Calculated properties

DFT-HSE06 run on CaFeOS (space group Cmc21) finished: maximum atom-resolved spin moment = 3.535 Bohr magnetons
PET-OMat-S (machine-learned potential) run on HfMo3N2 (space group P4mm) finished: formation enthalpy = -0.68 eV/atom
DFT-HSE06 run on In5AlAs2P4 (space group P1) finished: maximum first-shell As–neighbour separation r_max = 2.646 Å
DFT-PBEsol run on CoPd4Ni2Cu (space group P4mm), +1% biaxial strain in the (001) plane (remark: doubtful: the k-mesh, or the interpolation on it, may be too coarse) finished: net magnetization = 0.58 μB/atom
M08-SO run on zincblende BeTe, +2.4% [110] uniaxial strain, lateral dimensions fixed finished: computed direct band gap = 6.113 eV; vs experiment: unstrained BeTe (F-43m): smallest direct gap 4.1 eV (298 K)
r²SCAN+D3(BJ) run on C4H8N2O2Se (space group P-1), -1% biaxial strain in the (010) plane finished: elastic strain energy = 0.110 meV/atom, mean in-plane stress σ∥ (positive = tensile) = -0.223 GPa
DFT-HSE06 run on HfTi4N5 (space group I4/mmm), uniaxial strain ε = +1.5% along [110] finished: V/N = 9.9 Å³ per atom
DFT-r2SCAN run on Al3PAsSb (space group P3m1) finished: formation enthalpy = -0.48 eV/atom
r²SCAN+D3(BJ) run on Sn3ZrS3Se5 (space group Cm) (remark: doubtful: the gap is so narrow that the bands may be inverted) finished: electron effective mass = 0.56 m0
HSE06+D3 run on SiH3F (space group P21/c), +1.5% shear strain between [001] and [010] (remark: doubtful) finished: orientationally averaged effective hole mass (harmonic average) = 2.405 m0
DFT-r2SCAN run on SrHfSe3 (space group Amm2), on the lattice of BaHfSe3 finished: average nearest-neighbour interatomic distance = 2.694 Å, mean Sr-site bond distance (CN = 12) = 3.716 Å
DFT-HSE06 run on PtPdNi6Si4 (space group Pm) finished: D(E) averaged from about 0.4 eV below to about 0.4 eV above EF = 0.250 states/eV per atom